RhLi (Pm$\bar{3}$m) by DFT (r2SCAN) (remark: the magnetic order is undecided) → maximum on-site magnetic moment 0.36 Bohr magnetons, μ$_{0M}$ 0.17 T, abs((N_↑ − N_↓)/(N_↑ + N_↓)) at E$_{F}$ 35 %, energy by which FM order is favored over the best competing order 3.1 meV per magnetic atom
Al$_{2}$GaMn$_{4}$Ta (I4/mmm) by DFT (r2SCAN) → volume 14.6 A^3/atom
TaTlCs$_{2}$S$_{4}$ (Aem2) by DD-r2SCANH with spin-orbit coupling → calculated electronic band gap 4.29 eV
PdICl (R$\bar{3}$) by r2SCAN+rVV10 → theoretical density 5.46 g/cm^3, energy relative to the most stable decomposition products 14 meV per atom, cohesive energy (E$_{coh}$) 2.88 eV per atom
AlNi$_{4}$Mn$_{2}$Ge (R$\bar{3}$m) by DFT (r2SCAN) → calculated electronic band gap 0.00 eV
POI$_{3}$ (C2/m) by rev-vdW-DF2 → magnetization M 0.00 μB per atom
Sn$_{3}$CaSr$_{5}$ (Imm2) by DFT (PBE) → volume 42.1 A^3/atom
SnNiMnLi (F$\bar{4}$3m) by DFT (PBE) → maximum on-site magnetic moment 3.66 Bohr magnetons, μ$_{0M}$ 0.79 T, abs((N_↑ − N_↓)/(N_↑ + N_↓)) at E$_{F}$ 8 %, energy by which FM order is favored over the best competing order 55.6 meV per magnetic atom
RaTl$_{2}$F$_{4}$ (I4/mmm) by DFT (PBE) → formation energy from the elements -2.60 eV per atom
MgRuInSn (P42nm), no spin by DFT (r2SCAN) → volume 21.5 A^3/atom
Bi$_{2}$GeTeO$_{8}$ (P$\bar{1}$) by DFT (r2SCAN) → calculated min. direct gap 3.19 eV
sodium borofluoride (P3$_{1}$21) by DFT (PBE) → shear modulus 8.2 GPa, Young's modulus 20 GPa